Computed values

Calculations on the (10-10) TiTaAl surface (space group #194) (11.8-Å-thick slab) with HSE06 yield a work function of 3.92 eV.
With vdW-DF-C09, we obtain for the (10-11) Pt<sub>3</sub>Ag<sub>2</sub> surface (space group #166) (7.2-Å-thick slab) a work function of 5.16 eV.
Calculations on a thin (110)-oriented layer of Ba<sub>2</sub>AuP (film thickness ~8 Å, plane indexed on the ordered lattice, Bi replacing the outermost P atoms) with PBEsol (remark: doubtful) yield a work function of 3.12 eV.
With HSEsol, we obtain for the (1 1 0) TiAgZnIn surface (space group #99) (8.4-Å-thick slab) a work function of 4.32 eV.
Calculations on the (010) surface of Zr2Mo3Si4 (space group P21/c) (13.4 Å film) with r²SCAN+SOC yield a work function of 3.67 eV.
Calculations on the (1 0 0) AuCu<sub>3</sub>In surface (space group #74) (8.2-Å-thick slab) with HSE06 yield a work function of 4.42 eV.
Calculations on the (10-10) SnAs surface (space group #194) (13.7-Å-thick slab) with r²SCAN+D3(BJ) yield a work function of 4.90 eV.
Calculations on the (1 1 0) Hf<sub>2</sub>MoPd surface (space group #225) (11.5-Å-thick slab) with PBEsol yield a work function of 4.34 eV.